At the HSE06 hybrid DFT level, the (11-20) surface of YScCS (space group R3m) (8.9 Å film) shows a calculated min. direct gap of 0.835 eV.